Calculated properties

r2SCAN+rVV10 gives orthorhombic YSc$_{2}$Cu in Cmcm a theoretical E$_{g}$ of 0.00 eV.

In the lab, Mo0.8W0.2S2 (alloy) shows an optical gap of 1.82 eV (band-gap emission energy, mechanically exfoliated monolayer, photoluminescence). HSE06+D3(BJ) gives a sheet of WMo4S10 in Cm (2 layers) a theoretical E$_{g}$ of 1.67 eV.

r2SCAN+rVV10 predicts that a (010)-oriented surface of monoclinic Sc$_{3}$AsTe in P2$_{1}$/m (film 7.9 angstroms in thickness) has a theoretical E$_{g}$ of 0.00 eV.

DFT (r2SCAN) predicts that TaVWMo in Cmmm has a theoretical E$_{g}$ of 0.00 eV.

DFT (PBEsol) predicts that a (110)-oriented surface of tetragonal Ti$_{3}$ZnAl$_{2}$ in P4/mmm (film 7.9 angstroms in thickness) has a theoretical E$_{g}$ of 0.00 eV.

HSE12s gives a (100)-oriented surface of tetragonal YZn$_{2}$Ga$_{2}$ in P4/nmm (film 4.1 angstroms in thickness) a theoretical E$_{g}$ of 0.00 eV.

DFT (r2SCAN) gives monoclinic Nb$_{4}$Pd$_{9}$Pt$_{3}$ in Cm a theoretical E$_{g}$ of 0.00 eV.

r2SCAN+D4 predicts that a (101)-oriented surface of scheelite-type LiBiF$_{4}$ (film 4.8 angstroms in thickness) has a theoretical E$_{g}$ of 5.76 eV.